Calculated properties

transition state for B penetration into the Al-terminated NiAl(100) surface, θ_B = 1.5 atoms/nm², between the lowest surface minimum and the lowest subsurface minimum at depth ≤ 2.15 Å by rev-vdW-DF2 (remark: the saddle leads to a state with a displaced host atom) => h_B above the clean-surface top atomic plane -1.48 angstrom, r(B–nearest Ni) 1.89 angstrom, r(B–nearest Al) 2.09 angstrom, Bader charge of the boron atom -1.22 e
B in-diffusion saddle point for the mixed Si–Ti termination of TiSi(210), axes b < c < a, 1.0 B atoms/nm², between its most stable site on the surface and that up to 2.15 Å deep by rev-vdW-DF2 (remark: the saddle leads to a state with a displaced host atom) => h_B above the clean-surface top atomic plane 0.61 angstrom, r(B–nearest Si) 1.88 angstrom, r(B–nearest Ti) 2.07 angstrom, Bader charge of the boron atom -1.29 e
B in a subsurface interstitial site of stepped Rh(211), B coverage of 1.4 atoms/nm², most favorable site at most 2.15 Å beneath the surface by rev-vdW-DF2 => h_B above the clean-surface top atomic plane -2.06 angstrom, r(B–nearest Rh) 2.03 angstrom, Bader charge of the boron atom 0.33 e